First-principles data

We ran transition-state theory with Eckart tunneling on r2SCAN-D4//ωB97X-D3(BJ) on the gas-phase abstraction Al(CH3CH(CH3)O)(CH3)2 + CH3 → Al(CH3CH(CH2)O)(CH3)2 + CH4 and found that its log₁₀ of the rate coefficient in cm³ molecule⁻¹ s⁻¹ at 100 °C in the high-pressure limit is -18.5, its log₁₀ of the rate coefficient in cm³ molecule⁻¹ s⁻¹ at 200 °C in the high-pressure limit is -17.7, its log₁₀ of the rate coefficient in cm³ molecule⁻¹ s⁻¹ at 300 °C in the high-pressure limit is -17.0 and its log₁₀ of the rate coefficient in cm³ molecule⁻¹ s⁻¹ at 400 °C in the high-pressure limit is -16.5.
When the gas-phase reaction HF + Si(OSiH3)3 → H + SiF(OSiH3)3 (second reactant: a molecular model of an E′ centre, which is a threefold Si with an unpaired electron; surface modeled: silica) is calculated with transition-state theory with Eckart tunneling on PBE0-D3(BJ)//ωB97X-D3(BJ) (remark: not checked against measurements), the log₁₀ of the rate coefficient in cm³ molecule⁻¹ s⁻¹ at 100 °C in the high-pressure limit is -21.4, the log₁₀ of the rate coefficient in cm³ molecule⁻¹ s⁻¹ at 200 °C in the high-pressure limit is -19.7, the log₁₀ of the rate coefficient in cm³ molecule⁻¹ s⁻¹ at 300 °C in the high-pressure limit is -18.6 and the log₁₀ of the rate coefficient in cm³ molecule⁻¹ s⁻¹ at 400 °C in the high-pressure limit is -17.8.
We ran transition-state theory with Eckart tunneling on PBE0-D3(BJ)//ωB97X-D3(BJ) on the gas-phase abstraction Ti(N(CH3)2)4 + CH3 → Ti(CH3NCH2)(N(CH3)2)3 + CH4 (remark: not checked against measurements) and found that its log₁₀ of the rate coefficient in cm³ molecule⁻¹ s⁻¹ at 100 °C in the high-pressure limit is -14.5, its log₁₀ of the rate coefficient in cm³ molecule⁻¹ s⁻¹ at 200 °C in the high-pressure limit is -14.2, its log₁₀ of the rate coefficient in cm³ molecule⁻¹ s⁻¹ at 300 °C in the high-pressure limit is -13.9 and its log₁₀ of the rate coefficient in cm³ molecule⁻¹ s⁻¹ at 400 °C in the high-pressure limit is -13.7.
We ran transition-state theory with Eckart tunneling on PW6B95-D3(BJ)//ωB97X-D3(BJ) on the gas-phase formation of WCl5I and AlClI2 from WCl6 and AlI3 via ligand exchange (remark: not checked against measurements) and found that its log₁₀ of the rate coefficient in cm³ molecule⁻¹ s⁻¹ at 100 °C in the high-pressure limit is -15.9, its log₁₀ of the rate coefficient in cm³ molecule⁻¹ s⁻¹ at 200 °C in the high-pressure limit is -15.8, its log₁₀ of the rate coefficient in cm³ molecule⁻¹ s⁻¹ at 300 °C in the high-pressure limit is -15.7 and its log₁₀ of the rate coefficient in cm³ molecule⁻¹ s⁻¹ at 400 °C in the high-pressure limit is -15.6.
When the homogeneous gas reaction MoOF4 + HI → Mo(OH)F4I (addition route) is calculated with transition-state theory with Eckart tunneling on r2SCAN-D4//ωB97X-D3(BJ) (remark: not checked against measurements; may be far slower at low pressure), the log₁₀ of the rate coefficient in cm³ molecule⁻¹ s⁻¹ at 100 °C in the high-pressure limit is -25.4, the log₁₀ of the rate coefficient in cm³ molecule⁻¹ s⁻¹ at 200 °C in the high-pressure limit is -22.9, the log₁₀ of the rate coefficient in cm³ molecule⁻¹ s⁻¹ at 300 °C in the high-pressure limit is -21.2 and the log₁₀ of the rate coefficient in cm³ molecule⁻¹ s⁻¹ at 400 °C in the high-pressure limit is -19.9.
We ran transition-state theory with Eckart tunneling on PW6B95-D3(BJ)//ωB97X-D3(BJ) on the gas-phase reaction HfCp2Cl2 + Si(NH2)3 → HfCp2Cl + SiCl(NH2)3 (second reactant: a molecular model of a K centre, which is a threefold Si with an unpaired electron; surface modeled: silicon nitride) (remark: not checked against measurements; a far lower saddle may exist; another path may be far faster; strong spin-orbit coupling is left out) and found that its log₁₀ of the rate coefficient in cm³ molecule⁻¹ s⁻¹ at 100 °C in the high-pressure limit is -16.6, its log₁₀ of the rate coefficient in cm³ molecule⁻¹ s⁻¹ at 200 °C in the high-pressure limit is -16.4, its log₁₀ of the rate coefficient in cm³ molecule⁻¹ s⁻¹ at 300 °C in the high-pressure limit is -16.3 and its log₁₀ of the rate coefficient in cm³ molecule⁻¹ s⁻¹ at 400 °C in the high-pressure limit is -16.2.
We ran transition-state theory with Eckart tunneling on r2SCAN-D4//ωB97X-D3(BJ) on the reaction of SiH3N(CH3)2 with Si2H6 to form CH3N(CH3)SiH2SiH3 and SiH4 in the gas phase (remark: not checked against measurements) and found that its log₁₀ of the rate coefficient in cm³ molecule⁻¹ s⁻¹ at 100 °C in the high-pressure limit is -44.1, its log₁₀ of the rate coefficient in cm³ molecule⁻¹ s⁻¹ at 200 °C in the high-pressure limit is -38.0, its log₁₀ of the rate coefficient in cm³ molecule⁻¹ s⁻¹ at 300 °C in the high-pressure limit is -34.0 and its log₁₀ of the rate coefficient in cm³ molecule⁻¹ s⁻¹ at 400 °C in the high-pressure limit is -31.2.
When the homogeneous gas reaction MoOCl4 + SiH2Cl2 → Mo(SiH2ClO)Cl5 (addition route) is calculated with transition-state theory with Eckart tunneling on ωB97M-V//ωB97X-D3(BJ) (remark: not checked against measurements; may be far slower at low pressure), the log₁₀ of the rate coefficient in cm³ molecule⁻¹ s⁻¹ at 100 °C in the high-pressure limit is -32.0, the log₁₀ of the rate coefficient in cm³ molecule⁻¹ s⁻¹ at 200 °C in the high-pressure limit is -28.5, the log₁₀ of the rate coefficient in cm³ molecule⁻¹ s⁻¹ at 300 °C in the high-pressure limit is -26.1 and the log₁₀ of the rate coefficient in cm³ molecule⁻¹ s⁻¹ at 400 °C in the high-pressure limit is -24.4.
When the homogeneous gas-phase protolytic reaction between SiH2Cl2 and HCOOH producing SiH2ClOCHO and HCl is calculated with transition-state theory with Eckart tunneling on ωB97M-V//ωB97X-D3(BJ) (remark: this method missed its lab check on rates), the log₁₀ of the rate coefficient in cm³ molecule⁻¹ s⁻¹ at 100 °C in the high-pressure limit is -23.9, the log₁₀ of the rate coefficient in cm³ molecule⁻¹ s⁻¹ at 200 °C in the high-pressure limit is -22.0, the log₁₀ of the rate coefficient in cm³ molecule⁻¹ s⁻¹ at 300 °C in the high-pressure limit is -20.7 and the log₁₀ of the rate coefficient in cm³ molecule⁻¹ s⁻¹ at 400 °C in the high-pressure limit is -19.7.
We ran transition-state theory with Eckart tunneling on ωB97M-V//ωB97X-D3(BJ) on the gas-phase protolysis Ir(acac)(cod) + N2H4 → Ir(NH2NH)(cod) + Hacac (Hacac: acetylacetone (enol), acac: acetylacetonate, cod: 1,5-cyclooctadiene) (remark: this method missed its lab check on rates) and found that its log₁₀ of the rate coefficient in cm³ molecule⁻¹ s⁻¹ at 100 °C in the high-pressure limit is -26.1, its log₁₀ of the rate coefficient in cm³ molecule⁻¹ s⁻¹ at 200 °C in the high-pressure limit is -23.7, its log₁₀ of the rate coefficient in cm³ molecule⁻¹ s⁻¹ at 300 °C in the high-pressure limit is -22.1 and its log₁₀ of the rate coefficient in cm³ molecule⁻¹ s⁻¹ at 400 °C in the high-pressure limit is -20.9.
We ran transition-state theory with Eckart tunneling on r2SCAN-D4//ωB97X-D3(BJ) on the gas-phase reaction Hf(CH3)2Cp2 + cyclo[NHSiH2NHSiH2] → Hf(NHSiH2NHSiH2CH3)(CH3)Cp2 (second reactant: a molecular model of a silazane ring of two Si; surface modeled: silicon nitride) (remark: not checked against measurements; a structure keeps a stray imaginary mode) and found that its log₁₀ of the rate coefficient in cm³ molecule⁻¹ s⁻¹ at 100 °C in the high-pressure limit is -25.3, its log₁₀ of the rate coefficient in cm³ molecule⁻¹ s⁻¹ at 200 °C in the high-pressure limit is -23.6, its log₁₀ of the rate coefficient in cm³ molecule⁻¹ s⁻¹ at 300 °C in the high-pressure limit is -22.5 and its log₁₀ of the rate coefficient in cm³ molecule⁻¹ s⁻¹ at 400 °C in the high-pressure limit is -21.7.
When the gas-phase reaction MoO2Br2 + Si(OCH3)(OSiH3)3 → MoO2(CH3O)Br + SiBr(OSiH3)3 (second reactant: a molecular model of a methoxy group; surface modeled: silica) is calculated with transition-state theory with Eckart tunneling on PBE0-D3(BJ)//ωB97X-D3(BJ) (remark: not checked against measurements; part of the path wasn't followed, so the barrier may be higher), the log₁₀ of the rate coefficient in cm³ molecule⁻¹ s⁻¹ at 100 °C in the high-pressure limit is -27.8, the log₁₀ of the rate coefficient in cm³ molecule⁻¹ s⁻¹ at 200 °C in the high-pressure limit is -25.6, the log₁₀ of the rate coefficient in cm³ molecule⁻¹ s⁻¹ at 300 °C in the high-pressure limit is -24.1 and the log₁₀ of the rate coefficient in cm³ molecule⁻¹ s⁻¹ at 400 °C in the high-pressure limit is -23.0.
We ran transition-state theory with Eckart tunneling on PW6B95-D3(BJ)//ωB97X-D3(BJ) on the gas-phase abstraction Co(tmeda)Cl2 + SiH3 → Co(tmeda)Cl + SiH3Cl (tmeda: tetramethylethylenediamine) (remark: not checked against measurements; in ωB97M-V at 300 °C it's limited by collisions, so only an upper bound; overstated, as the saddle lies below the reactants) and found that its log₁₀ of the rate coefficient in cm³ molecule⁻¹ s⁻¹ at 100 °C in the high-pressure limit is -9.4, its log₁₀ of the rate coefficient in cm³ molecule⁻¹ s⁻¹ at 200 °C in the high-pressure limit is -9.3, its log₁₀ of the rate coefficient in cm³ molecule⁻¹ s⁻¹ at 300 °C in the high-pressure limit is -9.4 and its log₁₀ of the rate coefficient in cm³ molecule⁻¹ s⁻¹ at 400 °C in the high-pressure limit is -9.6.
We ran transition-state theory with Eckart tunneling on ωB97M-V//ωB97X-D3(BJ) on the homogeneous gas-phase protolytic reaction between HfI4 and CH3OH producing Hf(CH3O)I3 and HI (remark: this method missed its lab check on rates) and found that its log₁₀ of the rate coefficient in cm³ molecule⁻¹ s⁻¹ at 100 °C in the high-pressure limit is -14.2, its log₁₀ of the rate coefficient in cm³ molecule⁻¹ s⁻¹ at 200 °C in the high-pressure limit is -14.1, its log₁₀ of the rate coefficient in cm³ molecule⁻¹ s⁻¹ at 300 °C in the high-pressure limit is -14.0 and its log₁₀ of the rate coefficient in cm³ molecule⁻¹ s⁻¹ at 400 °C in the high-pressure limit is -13.9.
We ran transition-state theory with Eckart tunneling on r2SCAN-D4//ωB97X-D3(BJ) on the gas-phase reaction MoO2Br2 + SiH(OSiH3)3 → MoH(O)(OSi(OSiH3)3)Br2 (second reactant: a molecular model of a hydride; surface modeled: silica) (remark: not checked against measurements) and found that its log₁₀ of the rate coefficient in cm³ molecule⁻¹ s⁻¹ at 100 °C in the high-pressure limit is -25.0, its log₁₀ of the rate coefficient in cm³ molecule⁻¹ s⁻¹ at 200 °C in the high-pressure limit is -23.2, its log₁₀ of the rate coefficient in cm³ molecule⁻¹ s⁻¹ at 300 °C in the high-pressure limit is -22.0 and its log₁₀ of the rate coefficient in cm³ molecule⁻¹ s⁻¹ at 400 °C in the high-pressure limit is -21.1.
When the gas-phase reaction MoO2Br2 + C6H5OH → MoO2(OC6H5)Br + HBr (second reactant: a molecular model of a phenolic hydroxyl; surface modeled: an oxidised carbon mask, or a resist) is calculated with transition-state theory with Eckart tunneling on r2SCAN-D4//ωB97X-D3(BJ) (remark: not checked against measurements), the log₁₀ of the rate coefficient in cm³ molecule⁻¹ s⁻¹ at 100 °C in the high-pressure limit is -20.8, the log₁₀ of the rate coefficient in cm³ molecule⁻¹ s⁻¹ at 200 °C in the high-pressure limit is -19.7, the log₁₀ of the rate coefficient in cm³ molecule⁻¹ s⁻¹ at 300 °C in the high-pressure limit is -19.0 and the log₁₀ of the rate coefficient in cm³ molecule⁻¹ s⁻¹ at 400 °C in the high-pressure limit is -18.4.